Calculated properties

C12H10ClNO2Ru (space group P-1)
functional: r2SCAN+rVV10
me*: 5.60 m_0

TlCaVS4 (space group P21/m)
functional: r2SCAN+rVV10
me*: 1.50 m_0

KPrF4 (space group Pnma)
functional: r²SCAN
me*: 1.60 m_0

Li5AlO4 (space group Pmmn)
functional: r²SCAN
me*: 0.59 m_0

Na5USe5 (space group C2/m)
functional: r2SCAN+rVV10
me*: 4.70 m_0

LiSc(CN2)2 (space group Pbcn)
functional: r²SCAN
me*: 2.10 m_0

AgHgF4 (space group I4/mcm)
functional: r²SCAN
me*: 14.00 m_0

SrGa2Se2S2 (space group Cccm)
functional: r2SCAN+rVV10
me*: 0.44 m_0